When a free-standing 1.69 nm diameter [100] nanowire of RhSi (space group P213) (82 atoms per repeat, as Rh41Si41) is calculated with r2SCAN (remark: partly reconstructed from the ideal cut), the mean relative bond-length change Δd/d0 on relaxing the ideal bulk-truncated structure is -0.7 % and the greatest width of the nanowire between atomic centres is 16.2 Å.
We ran r2SCAN on a free-standing [110] nanowire (d = 1.21 nm) of Ru2Al3 (space group I4/mmm) (37-atom Al22Ru15 repeat unit) (remark: magnetic here, unlike the bulk, perhaps spuriously) and found that its mean relative bond-length change Δd/d0 on relaxing the ideal bulk-truncated structure is -1.3 % and its greatest width of the nanowire between atomic centres is 11.7 Å.
When a free-standing [100] nanowire (d = 0.93 nm) of W2N (ditungsten nitride) (space group I4_1/amd) (24-atom W16N8 repeat unit) is calculated with r2SCAN, the mean relative bond-length change Δd/d0 on relaxing the ideal bulk-truncated structure is 0.5 % and the greatest width of the nanowire between atomic centres is 8.7 Å.